Calculated properties

With r2SCAN, we obtain for Nb5Si3 in I4/mcm a unscreened plasma energy of free electrons of 3.71 eV, a least unscreened plasma energy over polarisations of 3.65 eV, a lowest plasmon of 20.47 eV, a sunlight absorbed by an opaque piece of 43 %, a daylight through a 10 nm film of 25 % and a width of hyperbolic range of 0.00 eV.